Computed values

formula & space group & case & functional & surface energy per unit area [J m-2] & measured \\
\hline
(010)-oriented SiC surface & Amm2 & 12.6 Å film & non-SCC DFTB (tight binding) & 2.05 & SiC (phase not stated): mean surface energy = 2.8 J/m² (ceramic) \\
(100)-oriented BaRhGe3 surface & I4mm & 6.8 Å film & r²SCAN & 0.82 & - \\